crystal; space group; case; functional; net magnetization [μ_B/atom]
VMo3STe7; P3m1; -; r²SCAN+rVV10; 0.08
Fe2Ge2O7; C2/m; -; r2SCAN; 0.00
Co3 O4; Fd-3m, no. 227; under 1.5 GPa pressure; PBEsol; 0.00
Co1 Fe1 Mn1 Pd1; Pmm2, no. 25; in the unit cell of MnFeCoNi; PBEsol; 0.00
γ-LiV2O5; -; -; HSEsol; 0.12
Hf4 Mn1 Zr3; Pmm2, no. 25; -; LDA; 0.42
Ba1 Cr1 S2; P4/nmm, no. 129; -; PBE; 0.99
rutile VO2; P4_2/mnm, no. 136; -; PBE; 0.33